First-principles data

At the r2SCAN level, RbLaW2O8 (C2/m) shows a mean atoms-in-molecules (AIM) basin volume for Rb of 23.8 Å^3, a mean atoms-in-molecules (AIM) basin volume for La of 18.2 Å^3, a mean atoms-in-molecules (AIM) basin volume for W of 9.1 Å^3 and a mean atoms-in-molecules (AIM) basin volume for O of 14.5 Å^3. At the r2SCAN level, K2Mo2O5(SeO3)2 (Pnma) shows a mean atoms-in-molecules (AIM) basin volume for K of 18.9 Å^3, a mean atoms-in-molecules (AIM) basin volume for Mo of 9.1 Å^3, a mean atoms-in-molecules (AIM) basin volume for Se of 16.3 Å^3 and a mean atoms-in-molecules (AIM) basin volume for O of 15.1 Å^3. At the r2SCAN level, BaGaB4O8(OH)·H2O (P-1) shows a mean atoms-in-molecules (AIM) basin volume for Ba of 24.0 Å^3, a mean atoms-in-molecules (AIM) basin volume for Ga of 7.9 Å^3, a mean atoms-in-molecules (AIM) basin volume for H of 2.1 Å^3, a mean atoms-in-molecules (AIM) basin volume for B of 1.5 Å^3 and a mean atoms-in-molecules (AIM) basin volume for O of 15.9 Å^3. At the r2SCAN level, ZrV5P3 (P21/m) shows a mean atoms-in-molecules (AIM) basin volume for Zr of 13.7 Å^3, a mean atoms-in-molecules (AIM) basin volume for V of 10.7 Å^3 and a mean atoms-in-molecules (AIM) basin volume for P of 18.4 Å^3. At the r2SCAN level, PtAs2 (Pnnm) shows a mean atoms-in-molecules (AIM) basin volume for Pt of 19.6 Å^3 and a mean atoms-in-molecules (AIM) basin volume for As of 18.2 Å^3. At the r2SCAN level, Y3Ni8Zn (R3m) shows a mean atoms-in-molecules (AIM) basin volume for Y of 14.0 Å^3, a mean atoms-in-molecules (AIM) basin volume for Ni of 14.3 Å^3 and a mean atoms-in-molecules (AIM) basin volume for Zn of 14.7 Å^3. According to r2SCAN, LaPt4Ge12 (Im-3) has a mean atoms-in-molecules (AIM) basin volume for La of 22.4 Å^3, a mean atoms-in-molecules (AIM) basin volume for Pt of 22.1 Å^3 and a mean atoms-in-molecules (AIM) basin volume for Ge of 17.8 Å^3. At the r2SCAN+rVV10 level, C5H8N6O (P-1) shows a mean atoms-in-molecules (AIM) basin volume for C of 6.5 Å^3, a mean atoms-in-molecules (AIM) basin volume for H of 3.1 Å^3, a mean atoms-in-molecules (AIM) basin volume for O of 19.4 Å^3 and a mean atoms-in-molecules (AIM) basin volume for N of 15.3 Å^3. According to r2SCAN, InOF (Fddd) has a mean atoms-in-molecules (AIM) basin volume for In of 11.6 Å^3, a mean atoms-in-molecules (AIM) basin volume for O of 12.7 Å^3 and a mean atoms-in-molecules (AIM) basin volume for F of 13.5 Å^3. According to r2SCAN, LaIr4In6 (I-42m) has a mean atoms-in-molecules (AIM) basin volume for La of 23.0 Å^3, a mean atoms-in-molecules (AIM) basin volume for Ir of 23.4 Å^3 and a mean atoms-in-molecules (AIM) basin volume for In of 20.7 Å^3. According to r2SCAN, MgSn(BO3)2 (R-3) has a mean atoms-in-molecules (AIM) basin volume for Mg of 4.8 Å^3, a mean atoms-in-molecules (AIM) basin volume for Sn of 9.7 Å^3, a mean atoms-in-molecules (AIM) basin volume for B of 1.5 Å^3 and a mean atoms-in-molecules (AIM) basin volume for O of 13.1 Å^3. At the r2SCAN level, Nb3PN (Cmcm) shows a mean atoms-in-molecules (AIM) basin volume for Nb of 13.8 Å^3, a mean atoms-in-molecules (AIM) basin volume for P of 17.4 Å^3 and a mean atoms-in-molecules (AIM) basin volume for N of 10.3 Å^3. At the r2SCAN+rVV10 level, La6NiOs2Br3 (C2/m) shows a mean atoms-in-molecules (AIM) basin volume for La of 24.7 Å^3, a mean atoms-in-molecules (AIM) basin volume for Ni of 26.8 Å^3, a mean atoms-in-molecules (AIM) basin volume for Os of 32.2 Å^3 and a mean atoms-in-molecules (AIM) basin volume for Br of 35.6 Å^3. At the r2SCAN+U level, MgMnV5O12 (P1) shows a mean atoms-in-molecules (AIM) basin volume for Mg of 5.1 Å^3, a mean atoms-in-molecules (AIM) basin volume for Mn of 10.6 Å^3, a mean atoms-in-molecules (AIM) basin volume for V of 7.9 Å^3 and a mean atoms-in-molecules (AIM) basin volume for O of 14.9 Å^3. According to r2SCAN, Sc3ZrZn2 (P4/mmm) has a mean atoms-in-molecules (AIM) basin volume for Sc of 13.2 Å^3, a mean atoms-in-molecules (AIM) basin volume for Zr of 32.3 Å^3 and a mean atoms-in-molecules (AIM) basin volume for Zn of 25.0 Å^3. At the r2SCAN+U level, LiFeSi2O6 pyroxene (C2/c) shows a mean atoms-in-molecules (AIM) basin volume for Li of 3.5 Å^3, a mean atoms-in-molecules (AIM) basin volume for Fe of 7.6 Å^3, a mean atoms-in-molecules (AIM) basin volume for Si of 2.7 Å^3 and a mean atoms-in-molecules (AIM) basin volume for O of 14.7 Å^3. At the r2SCAN level, BaP2TeO8 (R32) shows a mean atoms-in-molecules (AIM) basin volume for Ba of 24.4 Å^3, a mean atoms-in-molecules (AIM) basin volume for P of 2.8 Å^3, a mean atoms-in-molecules (AIM) basin volume for Te of 14.2 Å^3 and a mean atoms-in-molecules (AIM) basin volume for O of 15.2 Å^3. At the r2SCAN level, Sr3Cu2Ga7 (R-3m) shows a mean atoms-in-molecules (AIM) basin volume for Sr of 19.0 Å^3, a mean atoms-in-molecules (AIM) basin volume for Cu of 16.2 Å^3 and a mean atoms-in-molecules (AIM) basin volume for Ga of 21.7 Å^3. According to r2SCAN, BaSn(AsO4)2 (C2/m) has a mean atoms-in-molecules (AIM) basin volume for Ba of 25.6 Å^3, a mean atoms-in-molecules (AIM) basin volume for Sn of 9.6 Å^3, a mean atoms-in-molecules (AIM) basin volume for As of 7.9 Å^3 and a mean atoms-in-molecules (AIM) basin volume for O of 16.1 Å^3. At the r2SCAN+U level, Ba2NiF6 (I4/mmm) shows a mean atoms-in-molecules (AIM) basin volume for Ba of 22.9 Å^3, a mean atoms-in-molecules (AIM) basin volume for Ni of 8.5 Å^3 and a mean atoms-in-molecules (AIM) basin volume for F of 13.3 Å^3. At the r2SCAN+U level, FrTi3F9 (C2/m) shows a mean atoms-in-molecules (AIM) basin volume for Fr of 38.4 Å^3, a mean atoms-in-molecules (AIM) basin volume for Ti of 8.8 Å^3 and a mean atoms-in-molecules (AIM) basin volume for F of 15.4 Å^3. At the r2SCAN level, Fr3(SO4)2 (C2/m) shows a mean atoms-in-molecules (AIM) basin volume for Fr of 40.1 Å^3, a mean atoms-in-molecules (AIM) basin volume for S of 3.6 Å^3 and a mean atoms-in-molecules (AIM) basin volume for O of 18.0 Å^3. At the r2SCAN level, Zr5Mn4Pd (P4/mmm) shows a mean atoms-in-molecules (AIM) basin volume for Zr of 17.3 Å^3, a mean atoms-in-molecules (AIM) basin volume for Mn of 20.1 Å^3 and a mean atoms-in-molecules (AIM) basin volume for Pd of 22.0 Å^3. At the r2SCAN+rVV10 level, KCdSeF (P63mc) shows a mean atoms-in-molecules (AIM) basin volume for K of 20.7 Å^3, a mean atoms-in-molecules (AIM) basin volume for Cd of 21.5 Å^3, a mean atoms-in-molecules (AIM) basin volume for Se of 36.7 Å^3 and a mean atoms-in-molecules (AIM) basin volume for F of 18.3 Å^3.